Computed values

| compound | space group | method | calculated band gap [eV] | measured |
|---|---|---|---|---|
| V5Sn2Si | I4/mcm | r2SCAN | 0.00 | - |
| CdMnCl4 | Fdd2 | r2SCAN+U+rVV10 | 3.37 | - |
| cubic CsH7 | P2_13 | HSE06 | 4.35 | - |
| K5Na3Pt4As8 | Pmm2 | HSE06 | 0.77 | - |
| Ba2CoSe4 | P2/m | r2SCAN+rVV10 | 0.45 | - |
| chalcopyrite AgAlTe2 | - | HSE06 | 2.09 | band gap = 2.2 eV (chalcopyrite) |
| triclinic ordered ThBr0.5Cl3.5 | P1 | HSE06 | 5.12 | - |
| monoclinic WO3 | P2_1/c | HSE06 | 3.18 | WO3 (phase not stated): band gap = 2.6 eV (direct) |
| orthorhombic YB6C2 | Cmmm | r2SCAN | 0.00 | - |
| rhombohedral La2Rh7 | R-3m | r2SCAN | 0.00 | - |
| AlSbO3 | R-3 | optB86b-vdW | 2.89 | - |
| BiThTe2 | P-3m1 | HSE06 | 0.00 | - |
| tetragonal Ba2SrMoO6 | I4/m | HSE06 | 3.62 | - |
| monoclinic Te3O8 | C2 | HSE06 | 3.05 | - |
| Rb3Bi2Br9 | P321 | HSE06 | 3.26 | Rb3Bi2Br9 (orthorhombic, Pnma): band gap = 2.62 eV |
| rhombohedral MgZrN2 | R-3m | HSE06 | 2.08 | - |